DFT results

Crystal & Symmetry & Theory & Result \\
\hline
SbO(PO4) & Fddd & DFT-r2SCAN & number of 5s electrons per antimony atom in filled states 0.7; antimony 5s band centre (filled states only, valence band top at zero) -8.91 eV; number of 5p electrons per antimony atom in filled states 1.1; antimony 5p band centre (filled states only, valence band top at zero) -5.64 eV; number of 3p electrons per phosphorus atom in filled states 1.1; phosphorus 3p band centre (filled states only, valence band top at zero) -5.10 eV \\
Na3Y(BO3)2 & P21/c & DFT-r2SCAN & number of 4d electrons per yttrium atom in filled states 1.2; yttrium 4d band centre (filled states only, valence band top at zero) -3.06 eV; number of 2p electrons per boron atom in filled states 1.1; boron 2p band centre (filled states only, valence band top at zero) -4.13 eV; number of 2p electrons per oxygen atom in filled states 5.0; oxygen 2p band centre (filled states only, valence band top at zero) -2.47 eV \\
Cu13MoSi3S16 & P-43n & DFT-r2SCAN & number of 3d electrons per copper atom in filled states 9.7; centre of gravity of the occupied Cu 3d states with respect to the Fermi energy -2.17 eV; number of 4d electrons per molybdenum atom in filled states 5.3; centre of gravity of the occupied Mo 4d states with respect to the Fermi energy -4.25 eV; number of 3p electrons per silicon atom in filled states 2.2; number of 3p electrons per sulfur atom in filled states 4.8 \\
C19H12INO & P21 & r²SCAN+rVV10 & number of 2p electrons per nitrogen atom in filled states 2.4; nitrogen 2p band centre (filled states only, valence band top at zero) -6.85 eV; number of 5p electrons per iodine atom in filled states 4.9; iodine 5p band centre (filled states only, valence band top at zero) -1.73 eV \\
Rb4La3AcTe8 & R-3m & r²SCAN+rVV10 & number of 5f electrons per actinium atom in filled states 0.4; actinium 5f band centre (filled states only, valence band top at zero) -1.91 eV; number of 5s electrons per tellurium atom in filled states 1.7; tellurium 5s band centre (filled states only, valence band top at zero) -9.48 eV; number of 5p electrons per tellurium atom in filled states 4.8; tellurium 5p band centre (filled states only, valence band top at zero) -1.13 eV \\
Zn4MnTe5 & P3m1 & r²SCAN+rVV10 & number of 3d electrons per zinc atom in filled states 10; zinc 3d band centre (filled states only, valence band top at zero) -7.06 eV; number of 3d electrons per manganese atom in filled states 5.4; manganese 3d band centre (filled states only, valence band top at zero) -3.15 eV; number of 5s electrons per tellurium atom in filled states 1.9; tellurium 5s band centre (filled states only, valence band top at zero) -11.27 eV \\
BaNi2AsP & I4mm & DFT-r2SCAN & number of 5p electrons per barium atom in filled states 6.0; centre of gravity of the occupied Ba 5p states with respect to the Fermi energy -13.85 eV; number of 3d electrons per nickel atom in filled states 8.9; centre of gravity of the occupied Ni 3d states with respect to the Fermi energy -2.35 eV; number of 4s electrons per arsenic atom in filled states 1.7; centre of gravity of the occupied As 4s states with respect to the Fermi energy -11.58 eV \\
Sc2BiTe & Pbcm & r²SCAN+rVV10 & number of 5s electrons per tellurium atom in filled states 1.7; centre of gravity of the occupied Te 5s states with respect to the Fermi energy -12.59 eV; number of 5p electrons per tellurium atom in filled states 4.7; centre of gravity of the occupied Te 5p states with respect to the Fermi energy -4.28 eV \\
Rb6ZnFeO5 & Cm & r²SCAN+U & number of 4p electrons per rubidium atom in filled states 5.9; rubidium 4p band centre (filled states only, valence band top at zero) -11.25 eV; number of 3d electrons per zinc atom in filled states 9.9; zinc 3d band centre (filled states only, valence band top at zero) -5.62 eV; number of 3d electrons per iron atom in filled states 6.1; iron 3d band centre (filled states only, valence band top at zero) -3.28 eV \\
PbP7 & P21/c & DFT-r2SCAN & number of 6s electrons per lead atom in filled states 1.9; lead 6s band centre (filled states only, valence band top at zero) -7.73 eV; number of 6p electrons per lead atom in filled states 1.8; lead 6p band centre (filled states only, valence band top at zero) -3.14 eV; number of 3p electrons per phosphorus atom in filled states 3.3; phosphorus 3p band centre (filled states only, valence band top at zero) -4.24 eV \\
C20H20N6O8Zn & P-1 & r²SCAN+rVV10 & number of 3d electrons per zinc atom in filled states 10; zinc 3d band centre (filled states only, valence band top at zero) -3.71 eV; number of 2p electrons per carbon atom in filled states 2.6; carbon 2p band centre (filled states only, valence band top at zero) -5.00 eV; number of 2p electrons per oxygen atom in filled states 4.9; oxygen 2p band centre (filled states only, valence band top at zero) -3.25 eV \\
ScPt3Si2 & C2/m & DFT-r2SCAN & number of 3d electrons per scandium atom in filled states 1.8; centre of gravity of the occupied Sc 3d states with respect to the Fermi energy -2.59 eV; number of 5d electrons per platinum atom in filled states 9.0; centre of gravity of the occupied Pt 5d states with respect to the Fermi energy -4.42 eV; number of 3p electrons per silicon atom in filled states 3.0; centre of gravity of the occupied Si 3p states with respect to the Fermi energy -4.72 eV \\
copper bismuth oxide & I4/mmm & r²SCAN+U & number of 6s electrons per bismuth atom in filled states 1.8; bismuth 6s band centre (filled states only, valence band top at zero) -8.38 eV; number of 6p electrons per bismuth atom in filled states 1.3; bismuth 6p band centre (filled states only, valence band top at zero) -3.91 eV; number of 3d electrons per copper atom in filled states 9.3; copper 3d band centre (filled states only, valence band top at zero) -4.10 eV \\
HfTa6Sn6 & P6/mmm & DFT-r2SCAN & number of 5p electrons per tin atom in filled states 2.8; centre of gravity of the occupied Sn 5p states with respect to the Fermi energy -3.54 eV \\
(SCl3)(AsF6) & P212121 & r²SCAN+rVV10 & number of 4s electrons per arsenic atom in filled states 0.6; arsenic 4s band centre (filled states only, valence band top at zero) -8.91 eV; number of 4p electrons per arsenic atom in filled states 0.9; arsenic 4p band centre (filled states only, valence band top at zero) -5.10 eV; number of 3p electrons per sulfur atom in filled states 2.6; sulfur 3p band centre (filled states only, valence band top at zero) -4.73 eV \\
β-silicon tetrabromide & - & r²SCAN+rVV10 & number of 3p electrons per silicon atom in filled states 2.1; number of 4p electrons per bromine atom in filled states 5.3; bromine 4p band centre (filled states only, valence band top at zero) -1.51 eV \\
Cs3GeTe3 & C2/c & r²SCAN+rVV10 & number of 5p electrons per cesium atom in filled states 6.0; cesium 5p band centre (filled states only, valence band top at zero) -8.39 eV; number of 4s electrons per germanium atom in filled states 1.4; germanium 4s band centre (filled states only, valence band top at zero) -8.50 eV; number of 4p electrons per germanium atom in filled states 2.5; number of 5s electrons per tellurium atom in filled states 1.8 \\
FrNaS & P4/nmm & r²SCAN+rVV10 & number of 3p electrons per sulfur atom in filled states 5.4; sulfur 3p band centre (filled states only, valence band top at zero) -0.56 eV \\
CdTcO4Cl & C2/m & DFT-r2SCAN & number of 4d electrons per cadmium atom in filled states 9.9; cadmium 4d band centre (filled states only, valence band top at zero) -6.36 eV; number of 4d electrons per technetium atom in filled states 4.2; technetium 4d band centre (filled states only, valence band top at zero) -5.13 eV; number of 2p electrons per oxygen atom in filled states 4.7; oxygen 2p band centre (filled states only, valence band top at zero) -2.85 eV \\
Zr2Ag & C2/m & DFT-r2SCAN & number of 4d electrons per zirconium atom in filled states 3.1; centre of gravity of the occupied Zr 4d states with respect to the Fermi energy -1.38 eV; number of 4d electrons per silver atom in filled states 9.7; centre of gravity of the occupied Ag 4d states with respect to the Fermi energy -5.34 eV \\
Zr5Nb2 & I4/mmm & DFT-r2SCAN & number of 4d electrons per zirconium atom in filled states 3.1; centre of gravity of the occupied Zr 4d states with respect to the Fermi energy -1.37 eV; number of 4d electrons per niobium atom in filled states 4.3; centre of gravity of the occupied Nb 4d states with respect to the Fermi energy -1.66 eV \\
La2CoGe & P21/m & DFT-r2SCAN & number of 5d electrons per lanthanum atom in filled states 2.2; centre of gravity of the occupied La 5d states with respect to the Fermi energy -1.80 eV; number of 4f electrons per lanthanum atom in filled states 0.2; centre of gravity of the occupied La 4f states with respect to the Fermi energy -1.36 eV; number of 3d electrons per cobalt atom in filled states 7.9; centre of gravity of the occupied Co 3d states with respect to the Fermi energy -1.48 eV \\
Sc6FeSb2 & P-62m & DFT-r2SCAN & number of 5p electrons per antimony atom in filled states 4.1; centre of gravity of the occupied Sb 5p states with respect to the Fermi energy -3.24 eV \\
Na3Sc(PO4)2 & C2/m & DFT-r2SCAN & number of 3d electrons per scandium atom in filled states 1.1; scandium 3d band centre (filled states only, valence band top at zero) -3.57 eV; number of 3p electrons per phosphorus atom in filled states 1.1; phosphorus 3p band centre (filled states only, valence band top at zero) -4.98 eV; number of 2p electrons per oxygen atom in filled states 5.1; oxygen 2p band centre (filled states only, valence band top at zero) -2.67 eV \\